formula	space group	theory	remark	N(E) within ~0.4 eV of EF [states/eV per atom]
RbK2WS4	No. 121	MS-B86bl	-	0.592
SrAg3AlGa	No. 194	DFT-r2SCAN	doubtful	0.409